crystal	symmetry	system	functional	result
Pt3NiAl4	#146	+1.2% biaxial strain in the (0001) plane	DFT (PBEsol)	unit-cell edge length a 6.888 angstrom; unit cell dimension c 8.225 angstrom; ρ_calc 11.08 g/cc; avg. NN distance rNN 2.514 angstrom; shortest Pt nearest-neighbour distance 2.526 angstrom; first-shell Pt bond distance (max.) 3.069 angstrom
NiAu2InSn	#156	at 3 GPa	DFT (PBE)	unit-cell edge length a 4.447 angstrom; unit cell dimension c 5.810 angstrom; ρ_calc 11.45 g/cc; avg. NN distance rNN 2.727 angstrom; shortest Au nearest-neighbour distance 2.720 angstrom; first-shell Au bond distance (max.) 3.243 angstrom
CuAu-type PtNi	-	at 4 GPa	DFT (PBEsol)	unit-cell edge length a 2.669 angstrom; unit cell dimension c 3.523 angstrom; ρ_calc 16.79 g/cc; avg. NN distance rNN 2.582 angstrom; shortest Ni nearest-neighbour distance 2.582 angstrom; first-shell Ni bond distance (max.) 2.669 angstrom
MgCd2HgTe4	#6	-1.5% uniaxial strain along [010]	DFT (PBEsol)	unit-cell edge length a 6.530 angstrom; lattice parameter b 4.529 angstrom; unit cell dimension c 9.180 angstrom; ρ_calc 5.873 g/cc; avg. NN distance rNN 2.796 angstrom; shortest Hg nearest-neighbour distance 2.814 angstrom